formula	space group	functional	remark	magnetic moment per atom [μB per atom]
Rh2Pd13	#2	DFT (PBEsol)	the magnetic order is undecided	0.10
Hf2CuGa3	#166	DFT (r2SCAN)	-	0.00
Ga7Al24SbN32	Cm	r2SCANh	-	0.00
AgFe8Ga7Te8O48	#149	hybrid DFT (HSE06)	the magnetic order is undecided	0.25
AuV47N24	Cm	DFT (r2SCAN)	-	0.00
Zr4CdC3	#194	DFT (r2SCAN)	-	0.00
LiCo3O6	C2/m	DFT (r2SCAN)	-	0.00
TmIn3Al8P12	#1	DFT (r2SCAN)	4f moments left out	0.00
Mg2PdAl3	#166	DFT (r2SCAN)	-	0.00
Ni2Te4Br	#12	r2SCAN+rVV10	-	0.00
TiTa4W3	#160	DFT (r2SCAN)	-	0.00
Hf8N7	#225	DFT (r2SCAN)	-	0.00
La4Ag3Ga	#38	DFT (r2SCAN)	-	0.00
Cd8Zn8OSe7S8	#1	DFT (r2SCAN)	-	0.00
Th3NbC4	Pm-3m	r2SCAN+rVV10	-	0.00
UHfZr2C4	#160	DFT (r2SCAN)	-	0.00
Pb15AuTe24	#1	r2SCAN+rVV10	-	0.00
Ta3Se4	#176	r2SCAN+rVV10	-	0.00
B2 LiTl	-	DFT (r2SCAN)	-	0.00
hexagonal Y2O2S	-	DFT (r2SCAN)	-	0.00
NaGaCl4	P212121	DFT (r2SCAN)	-	0.00
Ca2AuP	P21/m	r2SCAN+rVV10	-	0.00
NiV2Te2O10	#2	r2SCAN+U	-	0.00
MgSiSbP	#24	r2SCANh	-	0.00